Calculated properties

Q: What does DFT-r2SCAN give for V3B [Cmcm]?
A: The shear modulus is 88 GPa and the elastic modulus (E) is 234 GPa.

Task: estimate the DFT-r2SCAN result for Ta6C2N [P312].
Answer: shear modulus 149 GPa and elastic modulus (E) 381 GPa

Task: estimate the r2SCAN+rVV10 result for WTe3O12 [P-1, #2].
Answer: shear modulus 116 GPa and elastic modulus (E) 254 GPa

Q: What does DFT-r2SCAN give for TiTa2InB4 [Pmmm, #47]?
A: The shear modulus is 109 GPa and the elastic modulus (E) is 274 GPa.